First-principles data

r2SCAN+rVV10 shifted to the HSE06 gap run on C12H13Cl3N4O in P-1 finished: Abbe's number = 5.3